Task: estimate the HSE06 hybrid DFT result for the silicon-hydrogen pair (Si_Hf–Hᵢ) in o-HfO₂ (Pca2₁) (charge 0, spin 1/2, about C1 symmetry, nucleus: O with 1 Si at 1.66 Å and 2 Hf at 2.10 to 2.26 Å, 1.66 Å from the atom with the most spin) (remark: this charge is never the stable one; the electron may be partly the host's own; the sign means little, as η is near 1).
Answer: nuclear quadrupole coupling constant of ¹⁷O -3.47 MHz and EFG asymmetry (V_xx − V_yy)/V_zz 0.95